Simulation summary

| compound | experiment | theory | remark | result |
|---|---|---|---|---|
| KTaO3/BaSnxTi1−xO3 (x = 0.25) heterojunction (substrate: Ba0.5Pb0.5Zr0.5Ti0.5O3(001)) | - | a dielectric-dependent hybrid+SOC | this method failed a lab check: barrier for electrons | conduction-band offset (second layer minus the first layer) -0.227 eV |
| AlxGa1−xN (x = 0.6875)/AlxGa1−xN (x = 0.3125) heterojunction (substrate: AlN(10−10)) | - | HSE06+SOC | - | conduction-band offset (second layer minus the first layer) -0.433 eV; calculated Eg(first layer) 4.86 eV; calculated Eg(second layer) 4.09 eV |
| InAs1−xPx (x = 0.9375)/In0.625Ga0.375As0.875P0.125 heterojunction (substrate: InP(001)) | - | HSE06+SOC | - | conduction-band offset (second layer minus the first layer) -0.291 eV; valence-band offset (first layer minus the second layer) -0.359 eV; calculated Eg(first layer) 1.31 eV; calculated Eg(second layer) 0.659 eV |
| β-(InxGa1−x)2O3 (x = 0.125)/β-(InxGa1−x)2O3 (x = 0.25) heterojunction (substrate: β-In0.25Ga1.75O3(−201)) | - | a dielectric-dependent hybrid+SOC | - | conduction-band offset (second layer minus the first layer) -0.0684 eV; calculated Eg(first layer) 4.76 eV; calculated Eg(second layer) 4.54 eV |
| AlP1−xSbx (x = 0.75)/AlAs1−xSbx (x = 0.5) heterojunction (substrate: InP(001)) | - | HSE06+SOC | - | conduction-band offset (second layer minus the first layer) 0.0710 eV; valence-band offset (first layer minus the second layer) 0.218 eV; calculated Eg(first layer) 1.28 eV; calculated Eg(second layer) 1.57 eV |
| AlSb/GaSb heterojunction (substrate: In0.875Ga0.125As(001)) | the interface of GaSb with AlSb: conduction band offset = 0.49 eV (AlSb's edge is the higher), valence band offset = 0.39 eV (in size, (100) face, AlSb on GaSb(100), photoemission) | HSE06+SOC | - | conduction-band offset (second layer minus the first layer) -0.222 eV; valence-band offset (first layer minus the second layer) -0.453 eV; calculated Eg(first layer) 1.33 eV; calculated Eg(second layer) 0.656 eV |
| Al0.5Ga0.5As0.125P0.875/AlxGa1−xAs (x = 0.8125) heterojunction (substrate: GaAs(001)) | - | HSE06+SOC | - | conduction-band offset (second layer minus the first layer) 0.249 eV; valence-band offset (first layer minus the second layer) -0.0826 eV; calculated Eg(first layer) 1.80 eV; calculated Eg(second layer) 1.97 eV |
| InxGa1−xAs (x = 0.125)/In0.8125Al0.125Ga0.0625P heterojunction (substrate: InP(001)) | - | HSE06+SOC | - | conduction-band offset (second layer minus the first layer) 0.357 eV; valence-band offset (first layer minus the second layer) 0.584 eV; calculated Eg(first layer) 0.616 eV; calculated Eg(second layer) 1.56 eV |
| β-AlGaO3/β-(AlxGa1−x)2O3 (x = 0.375) heterojunction (substrate: β-Ga2O3(010)) | - | a dielectric-dependent hybrid+SOC | - | conduction-band offset (second layer minus the first layer) -0.318 eV; calculated Eg(first layer) 6.12 eV; calculated Eg(second layer) 5.78 eV |
| β-AlInxGa1−xO3 (x = 0.25)/β-(AlxGa1−x)2O3 (x = 0.375) heterojunction (substrate: β-Ga2O3(010)) | - | a dielectric-dependent hybrid+SOC | - | conduction-band offset (second layer minus the first layer) 0.142 eV; calculated Eg(first layer) 5.73 eV; calculated Eg(second layer) 5.78 eV |
| Si/Si0.5625Ge0.40625Sn0.03125 on Si0.25Ge0.75(001) | - | HSE06+SOC | - | conduction-band offset (second layer minus the first layer) 0.412 eV; valence-band offset (first layer minus the second layer) -0.218 eV; calculated Eg(first layer) 0.627 eV; calculated Eg(second layer) 0.822 eV |
| β-Al0.25In0.25Ga1.5O3/β-Ga2O3 heterojunction (substrate: β-Al0.25In0.25Ga1.5O3(001)) | - | a dielectric-dependent hybrid+SOC | - | conduction-band offset (second layer minus the first layer) -0.0383 eV; calculated Eg(first layer) 4.93 eV; calculated Eg(second layer) 4.90 eV |